DFT results

r²SCAN+D4 gives monoclinic SbTeI (antimony telluroiodide) (space group C2/m) a bulk modulus of 18 GPa. r2SCAN meta-GGA gives BePO2N (space group Cc) a bulk modulus of 105 GPa. r2SCAN meta-GGA gives monoclinic BaS$_{7}$ (space group C2) a bulk modulus of 14 GPa. DFT (PBEsol) predicts that hexagonal Al$_{3}$IrTa$_{2}$ (space group P6$_{3}$/mmc) has a bulk modulus of 199 GPa.